Computed values

With LAK, we obtain for a nanosheet of GeS (germanium monosulfide) an IP of 5.2 eV.